DFT results

PBEsol + Landauer transport gives Sn substituting for Al at the Σ3 (111)[11̄0] symmetric tilt grain boundary in CsCl-type RuAl (GB solute coverage = 3.24 atoms nm⁻²) (remark: the same calculation in r2SCAN missed its lab check on pure metals' clean boundaries; may not be converged) an added area-specific resistance vs. the undoped boundary of -0.41 fΩ m², an areal resistance of 1.08 fΩ m², a mean reflection coefficient for electrons of 60.0 % and an area-normalised Landauer conductance, G/A of 0.5539 ×10¹⁵ S/m².